{"formula": "silicon (Si)", "case": "Ti interstitial (Ti_i), most stable geometry for each charge state", "xc": "DD-r²SCAN", "lowest principal value of the elastic dipole (positive if it expands the crystal) (charge 0) [eV]": 3.4, "middle principal value of the elastic dipole (positive if it expands the crystal) (charge 0) [eV]": 3.7, "highest principal value of the elastic dipole (positive if it expands the crystal) (charge 0) [eV]": 3.7}
{"formula": "bixbyite indium(III) oxide", "sg": "Ia-3", "case": "Br-for-O substitution (Br_O), most stable geometry for each charge state", "xc": "r2SCAN", "remark": "not checked against measurements", "lowest principal value of the elastic dipole (positive if it expands the crystal) (charge +1, Fermi level at the valence band top) [eV]": 12.3, "middle principal value of the elastic dipole (positive if it expands the crystal) (charge +1, Fermi level at the valence band top) [eV]": 15.3, "highest principal value of the elastic dipole (positive if it expands the crystal) (charge +1, Fermi level at the valence band top) [eV]": 24.8}
{"formula": "monoclinic zirconium dioxide", "case": "Cd-for-Zr substitution (Cd_Zr), most stable geometry for each charge state", "xc": "r2SCAN", "remark": "not checked against measurements", "lowest principal value of the elastic dipole (positive if it expands the crystal) (charge 0) [eV]": 2.9, "middle principal value of the elastic dipole (positive if it expands the crystal) (charge 0) [eV]": 10.5, "highest principal value of the elastic dipole (positive if it expands the crystal) (charge 0) [eV]": 13.4}
{"formula": "β-Si3N4", "sg": "P63/m", "case": "Ta on Si's site, in its lowest form at each charge", "xc": "HSE06", "remark": "the spin is unsure; not checked against measurements", "lowest principal value of the elastic dipole (positive if it expands the crystal) (charge -1, Fermi level at the valence band top) [eV]": 9.5, "middle principal value of the elastic dipole (positive if it expands the crystal) (charge -1, Fermi level at the valence band top) [eV]": 22.9, "highest principal value of the elastic dipole (positive if it expands the crystal) (charge -1, Fermi level at the valence band top) [eV]": 23.3}